Computed values

| Formula | Symmetry | System | Method | Remark | Result | expt. |
|---|---|---|---|---|---|---|
| HfSSe | No. 156 | neutral Se-on-S antisite defect (Se<sub>S</sub>), supercell size: 27 atoms | PBE0@PBE | - | calculated maximum bandgap in the neighbourhood of the Fermi energy 1.924 eV; calculated E<sub>gap</sub> (HOMO-LUMO) 1.924 eV | - |
| aluminum oxide | - | (100) surface slab, thickness ≈ 12 Å | PBEsol | - | unit cell dimension a 2.930 angstrom; lattice parameter b 5.655 angstrom; mean nearest-neighbour distance 1.792 angstrom; out-of-plane distance between the outermost atoms 9.578 angstrom | - |
| Rh3Co4Ru5 | C2 | - | LAK | - | net magnetic moment μ 0.67 Bohr magnetons per atom | - |
| Sn2SSeTe2 | P3m1, trigonal | I on the Te site (site 2 of 2), sublattice concentration 1/8 | PBE+D3(BJ) | - | DOS within ~0.4 eV of E<sub>F</sub> 0.351 states/eV per atom | - |
| ZnMgCd<sub>2</sub>S<sub>3</sub>Te | No. 6 | - | PET-MAD-S 1.6 (machine-learned potential) | - | volume per atom 25.4 Å^3/atom | - |
| ZrHf<sub>3</sub>O<sub>8</sub> | No. 10 | neutral vacant Hf site (Va<sub>Hf</sub>) (site 2 of 2), supercell size: 24 atoms | PBEsol | - | average outward displacement of the defect's nearest neighbors 0.193 angstrom; maximum host-atom displacement Δr<sub>max</sub> 0.504 angstrom | - |
| Ti<sub>3</sub>Pb<sub>2</sub>SrO<sub>9</sub> | No. 99 | - | PBE | - | unit cell dimension a 3.857 angstrom; c-axis lattice parameter 13.61 angstrom | - |
| TaGe<sub>2</sub>Sb(11-20) surface | No. 160 | t<sub>film</sub> = 5.5 Å | r²SCAN | - | work function Φ 4.43 eV | - |
| Sn<sub>2</sub>Ge<sub>3</sub>Si<sub>3</sub> | No. 6 | neutral Sn-on-Si antisite defect (Sn<sub>Si</sub>) (next to 1 Ge and 3 Sn), supercell size: 32 atoms | PBE | - | DOS within ~0.4 eV of E<sub>F</sub> 0.121 states/eV per atom | - |
| SnPbSTe(11-20) surface | No. 160 | t<sub>film</sub> = 6.5 Å | SevenNet-l3i5 (machine-learned potential) | - | surface energy 0.34 J m⁻² | - |
| zirconium diselenide(100) surface | No. 29 | t<sub>film</sub> = 6.7 Å | SevenNet-l3i5 (machine-learned potential) | - | surface energy 0.66 J m⁻² | - |
| stannic oxide | No. 186 | two-dimensional (2D) nanosheet, 3-layer | LDA | - | hole conductivity effective mass (directional harmonic mean) 3.906 m₀ | - |
| V<sub>3</sub>W<sub>2</sub>NbC<sub>3</sub> | No. 146 | - | PBEsol | - | volume per atom 11.7 Å^3/atom | - |
| AlCoRhTi(110) surface | No. 99 | t<sub>film</sub> = 4.2 Å | revPBE | doubtful: it includes the strain energy of another functional's geometry | surface energy 1.74 J m⁻² | - |
| Al4In2P3As3 | Cm | - | PBE | - | conduction-band effective mass 0.11 m₀ | - |
| PtIrSi<sub>2</sub> | No. 11 | - | MACE-MPA-0 (machine-learned potential) | - | ΔH<sub>f</sub> -0.72 eV/atom | - |
| MoH | P42/mmc | F substituting for H, 25% F | PBE | - | DOS within ~0.4 eV of E<sub>F</sub> 0.519 states/eV per atom | - |
| Si<sub>2</sub>GeSn | No. 8 | - | PBEsol | - | ΔH<sub>f</sub> 0.10 eV/atom | - |
| AlBP<sub>2</sub> | No. 160 | neutral vacant Al site (Va<sub>Al</sub>), 28-atom supercell, referenced to the pure elements | PBEsol | - | formation enthalpy 2.16 eV | - |
| MoSSe | P-3m1 | sheet, 4 layers | HSE06@PBE | - | calculated direct band gap 2.216 eV | - |
| CuLaSb<sub>2</sub>(100) surface | No. 129 | t<sub>film</sub> = 8.8 Å | r²SCAN | - | work function Φ 3.79 eV | - |
| ZrCo<sub>2</sub>Si<sub>2</sub>(100) surface | No. 139 | t<sub>film</sub> = 3.7 Å | r²SCAN | - | calculated band gap 0.00 eV | - |
| scandium aluminate | No. 161 | - | PBE | - | hole conductivity effective mass (directional harmonic mean) 1.119 m₀; VRH shear modulus G 99.23 GPa; VRH Young's modulus 251.8 GPa; elastic stiffness coefficient c<sub>11</sub> 368.1 GPa; elastic stiffness coefficient c<sub>12</sub> 167.9 GPa | ScAlO3 (perovskite, Pnma): shear modulus 140 GPa (isotropic aggregate value) |
| KTO | No. 160 | - | PBE | - | Γ-point frequency of the computational cell's topmost phonon branch 887.4 cm^-1 | - |
| CaSrF<sub>4</sub> | No. 166 | Ag substitutional on Ca (Ag<sub>Ca</sub>), -1.5% equibiaxial strain in (0001) ∥ cubic {111}, replacing 1 in every 4 | PBEsol+D3(BJ) | - | net μ<sub>spin</sub> per cell 1 μB; maximum site-projected spin moment 0.553 μB | - |
| Ga<sub>2</sub>InAl<sub>3</sub>TeSe<sub>5</sub> | - | two-dimensional (2D) nanosheet | HSE06 | - | calculated band gap 2.78 eV | - |
| GST124 | No. 160 | two-dimensional (2D) nanosheet, 1L | LDA | doubtful | ionization potential (IP) 5.33 eV | - |
| VTiO<sub>4</sub>(100) surface | No. 119 | t<sub>film</sub> = 3.8 Å | PBE | - | work function Φ 4.74 eV | - |
| WNbS<sub>4</sub> | No. 187 | neutral vacant W site (Va<sub>W</sub>), 24-atom supercell, referenced to the pure elements | LDA | doubtful: it includes the strain energy of another functional's geometry | formation enthalpy 6.41 eV | - |
| wurtzite indium(III) phosphide(10-10) surface | - | t<sub>film</sub> = 10.7 Å | PBE+D3 | - | ionization potential (IP) 5.02 eV | InP (F-43m): ionisation energy 5.7 eV (photoemission threshold) |
| SnTiS<sub>2</sub>Se<sub>2</sub> | No. 156 | Bi substitutional on Sn (Bi<sub>Sn</sub>), 1/4 substitution | r²SCAN | - | DOS within ~0.4 eV of E<sub>F</sub> 0.198 states/eV per atom | - |
| cesium calcium chloride | No. 65 | neutral vacant Ca site (Va<sub>Ca</sub>), 30-atom supercell, -1.5% in-plane biaxial strain, (110)-oriented in the ordered crystal's frame | r²SCAN | - | net μ<sub>spin</sub> per cell 2 μB; maximum site-projected spin moment 0.225 μB | - |